DFT results

When the (210) surface of TmRhGa (Pnma) is calculated with r²SCAN (remark: on (210), nearest to Rh), the energy of CH4's fragments side by side in r2SCAN is 0.01 eV.
We ran r²SCAN on the (10-11) surface of Y3Pt8Al19 (P63/mmc) and found that its work function is 3.97 eV.
When monoclinic In₇Ga₅O₁₈ (Cm) is calculated with r²SCAN, the shear modulus is 56 GPa and the Young's modulus is 148 GPa.
When Mg5Ag9 (Pmma) is calculated with r²SCAN, the volume is 17.7 Å³/atom.
We ran GGA-PBEsol on orthorhombic Ba₃Sc₂Cu₆In₂O₅ (Pmm2) and found that its shear modulus is 41 GPa and its Young's modulus is 104 GPa.
When triclinic Tm₂Hf₂O₇ (P1) is calculated with HSE, the electronic permittivity is 3.95, the lowest optical vibration at Γ is 77 cm⁻¹ and the highest vibration at Γ, with the longitudinal shift is 788 cm⁻¹.
We ran r²SCAN on the (001) surface of SrSn5As4 (P2/m) and found that its surface energy is 0.24 J/m2.
We ran r²SCAN on interstitial H in Gd2BeB2O7 (P-421m) and found that its binding energy of one added H atom is -2.61 eV, its volume that one added H atom takes up is 5.5 Å³ and its change of the cell's net moment with one H atom added is 1 μB.